First-principles data

Sr6Sc2Al4O15 (space group C2), (201) face, a half layer of SrO termination above SrAlO
functional: DFT-r2SCAN
ESS − EV (filled surface states): 0.77 eV
E_CBM − ESS (lowest unoccupied surface state): 0.98 eV
mean of the two principal surface stresses (tension positive): -0.3 N/m

Ag3TaTe2Se2 (space group Cmm2), (001) face, a half layer of Ag termination above 2 Se, from the bulk band edges
functional: r²SCAN+rVV10
IP: 4.27 eV

InSiTe3 (space group C2/m), N on Te's site, site 8j at 0.24 0.17 0.74
functional: r²SCAN+rVV10 with HSE06 band edges
(+1/-1) thermodynamic transition level above the valence band edge: 0.65 eV
(+1/-1) thermodynamic transition level below the conduction band edge: 0.44 eV

alpha-MgH2 (space group P42/mnm), (100) surface, ending in H over Mg, from the bulk band edges
functional: DFT-HSE06
EA: 2.48 eV

hexagonal Mn3Sn, dilute Bi solute
functional: DFT-r2SCAN
remark: it replaces Sn
solution energy at the solubility limit: 0.78 eV
solute relaxation volume: 6.3 Å³ per solute atom

BaY2O4 (space group Pnma), neutral Ba vacancy (V_{Ba}), Ba-rich growth conditions
functional: DFT-r2SCAN
unrelaxed defect formation energy: 9.57 eV

MgZr3N (space group Pm-3m), (100) face, MgZr termination above Zr2N
functional: DFT-r2SCAN
E_vac − EF: 2.90 eV

Ba7Ta3O15 (space group P1)
functional: DFT-r2SCAN
magnetization M: 0.04 Bohr magnetons per atom

La2Si2O7 (space group P1), La vacancy (V_{La}), position 1a, x/a = 0.06, y/b = 0.53, z/c = 0.48
functional: r²SCAN with HSE06 band edges
zero-phonon transition energy for electron capture by the q = -2 defect: 4.20 eV
Franck–Condon shift for electron capture at charge -2: 1.52 eV
mean phonon energy Eph for capture of an electron by the -2 charge state: 66 meV
Huang–Rhys factor (lower bound) for electron capture in the -2 charge state: 23.1
classical barrier for nonradiative electron capture in the -2 charge state: 1.18 eV
emission peak energy for radiative electron capture in charge state -2: 2.68 eV

Ba4SrF10 (space group I4/m), (121) face, F termination above 4 F, from the bulk band edges
functional: DFT-r2SCAN
IP: 7.91 eV

Ti4CN3 (space group P2/c), neutral C vacancy, C-rich
functional: DFT-r2SCAN
formation enthalpy: 1.48 eV

B1 AlN, Si on the N site (Si_{N})
functional: r²SCAN with HSE06 band edges
remark: further charges may be stable
zero-phonon transition energy for electron capture by the q = 0 defect: 3.60 eV
Franck–Condon shift for electron capture at charge 0: 0.80 eV
mean phonon energy Eph for capture of an electron by the 0 charge state: 85 meV
Huang–Rhys factor (lower bound) for electron capture in the 0 charge state: 9.4
classical barrier for nonradiative electron capture in the 0 charge state: 2.45 eV
emission peak energy for radiative electron capture in charge state 0: 2.80 eV